Crystal; Symmetry; Theory; Result
calcium palladium silicide (Ca₂Pd₃Si₅); Ibam; r²SCAN; "interband ε2 (0.5 eV) 94; interband ε2 (0.75 eV) 47; interband ε2 (1 eV) 36; interband ε2 (1.25 eV) 23; interband ε2 (1.5 eV) 19; interband ε2 (2 eV) 13"
Sb(SO4)2; P-3m1; r2SCAN+rVV10; "interband ε2 (0.5 eV) 0.00; interband ε2 (0.75 eV) 0.00; interband ε2 (1 eV) 0.00; interband ε2 (1.25 eV) 0.00; interband ε2 (1.5 eV) 0.00; interband ε2 (2 eV) 1.0"
silver indium fluoride (AgIn₄F₁₂); I4/mmm; r²SCAN; "interband ε2 (0.5 eV) 0.00; interband ε2 (0.75 eV) 0.16; interband ε2 (1 eV) 0.42; interband ε2 (1.25 eV) 0.42; interband ε2 (1.5 eV) 0.29; interband ε2 (2 eV) 0.12"
hafnium germanide (HfGe); Fm3̄m; r²SCAN; "interband ε2 (3 eV) 15; interband ε2 (5 eV) 16"
intermetallic MgHf₃Ni₈; R3m; r²SCAN; "interband ε2 (0.5 eV) 104; interband ε2 (0.75 eV) 49; interband ε2 (1 eV) 49; interband ε2 (1.25 eV) 51; interband ε2 (1.5 eV) 46; interband ε2 (2 eV) 24"
Cu₂AuGeSe₄; I4̄2m; r²SCAN; "interband ε2 (3 eV) 5.9; interband ε2 (5 eV) 6.9"
intermetallic CaLa₃Pd₈; R3m; r²SCAN; "interband ε2 (0.5 eV) 47; interband ε2 (0.75 eV) 46; interband ε2 (1 eV) 46; interband ε2 (1.25 eV) 32; interband ε2 (1.5 eV) 24; interband ε2 (2 eV) 18"
Ca2Ir3PtSi4; P-4m2; r²SCAN; "interband ε2 (3 eV) 10; interband ε2 (5 eV) 6.1"
strontium gallium nitride (Sr₂GaN); Pnma; r2SCAN+rVV10; "interband ε2 (3 eV) 5.1; interband ε2 (5 eV) 4.3"
SrPd2Si2; Fddd; r²SCAN; "interband ε2 (3 eV) 5.4; interband ε2 (5 eV) 6.3"
copper phosphide (CuP); Cmcm; r²SCAN; "interband ε2 (0.5 eV) 24; interband ε2 (0.75 eV) 13; interband ε2 (1 eV) 7.8; interband ε2 (1.25 eV) 4.9; interband ε2 (1.5 eV) 4.3; interband ε2 (2 eV) 8.0"
intermetallic BaSrAu₂; P4/mmm; r²SCAN; "interband ε2 (3 eV) 5.1; interband ε2 (5 eV) 5.6"
Y3P2Te; P63/mmc; r2SCAN+rVV10; "interband ε2 (3 eV) 8.7; interband ε2 (5 eV) 9.0"
intermetallic PdAg₁₂Au₃; P4/mmm; r²SCAN; "interband ε2 (0.5 eV) 76; interband ε2 (0.75 eV) 32; interband ε2 (1 eV) 12; interband ε2 (1.25 eV) 5.4; interband ε2 (1.5 eV) 3.2; interband ε2 (2 eV) 3.2"
intermetallic Y₃Zn₄Al₇; C2/m; r²SCAN; "interband ε2 (0.5 eV) 86; interband ε2 (0.75 eV) 43; interband ε2 (1 eV) 28; interband ε2 (1.25 eV) 25; interband ε2 (1.5 eV) 27; interband ε2 (2 eV) 29"
ullmannite-type PdSbS; P2₁3; r²SCAN; "interband ε2 (3 eV) 17; interband ε2 (5 eV) 6.8"
TiIrPd; Cmcm; r²SCAN; "interband ε2 (3 eV) 29; interband ε2 (5 eV) 8.7"
Ni3FeSe4; P-43m; r²SCAN; "interband ε2 (0.5 eV) 33; interband ε2 (0.75 eV) 20; interband ε2 (1 eV) 14; interband ε2 (1.25 eV) 8.0; interband ε2 (1.5 eV) 14; interband ε2 (2 eV) 8.0"
Sc2ZrGa; P4/mmm; r²SCAN; "interband ε2 (0.5 eV) 43; interband ε2 (0.75 eV) 36; interband ε2 (1 eV) 35; interband ε2 (1.25 eV) 26; interband ε2 (1.5 eV) 24; interband ε2 (2 eV) 19"
nickel gold sulfide (NiAuS₂); P6₃/mmc; r²SCAN; "interband ε2 (0.5 eV) 12; interband ε2 (0.75 eV) 4.5; interband ε2 (1 eV) 11; interband ε2 (1.25 eV) 30; interband ε2 (1.5 eV) 9.6; interband ε2 (2 eV) 8.7"
copper platinum telluride (CuPt₂Te₄); Cmmm; r2SCAN+rVV10; "interband ε2 (0.5 eV) 31; interband ε2 (0.75 eV) 25; interband ε2 (1 eV) 21; interband ε2 (1.25 eV) 25; interband ε2 (1.5 eV) 23; interband ε2 (2 eV) 16"
Ba₃Si₂N₄; Imma; r²SCAN; "interband ε2 (3 eV) 2.9; interband ε2 (5 eV) 3.6"
yttrium cobalt silicide (Y₃Co₃Si₇); Amm2; r²SCAN; "interband ε2 (3 eV) 13; interband ε2 (5 eV) 9.5"
ZrNiIrSn; F-43m; r²SCAN; "interband ε2 (3 eV) 16; interband ε2 (5 eV) 15"
Ni3PtGa2; Cmmm; r²SCAN; "interband ε2 (0.5 eV) 60; interband ε2 (0.75 eV) 48; interband ε2 (1 eV) 45; interband ε2 (1.25 eV) 44; interband ε2 (1.5 eV) 34; interband ε2 (2 eV) 20"
barium terbium rhenium oxide (Ba₂TbReO₆); Fm3̄m; r²SCAN; "interband ε2 (3 eV) 0.12; interband ε2 (5 eV) 4.7"
intermetallic Hf₃Ni₂Ru; P4/mmm; r²SCAN; "interband ε2 (3 eV) 13; interband ε2 (5 eV) 14"
CaRhPd2B; P4/mmm; r²SCAN; "interband ε2 (0.5 eV) 12; interband ε2 (0.75 eV) 18; interband ε2 (1 eV) 27; interband ε2 (1.25 eV) 35; interband ε2 (1.5 eV) 33; interband ε2 (2 eV) 29"
intermetallic Zr₃Ni₂CuAl₃; P6̄2m; r²SCAN; "interband ε2 (3 eV) 14; interband ε2 (5 eV) 10"
La₆Ir₂TeSe₃; C2/m; r2SCAN+rVV10; "interband ε2 (3 eV) 11; interband ε2 (5 eV) 9.5"
VCrRhIr; Pmmm; r²SCAN; "interband ε2 (3 eV) 25; interband ε2 (5 eV) 9.7"
nickel platinum silicide (Ni₂PtSi); Fmmm; r²SCAN; "interband ε2 (3 eV) 13; interband ε2 (5 eV) 7.4"